DFT results

* gas-phase dissociative electron attachment e⁻ + Si(CH2tBu)F3 → SiF3 + CH2tBu⁻: PBE0-D3(BJ)//ωB97X-D3(BJ) (remark: not checked against measurements) thermodynamic energy threshold E_thr at 0 K 4.10 eV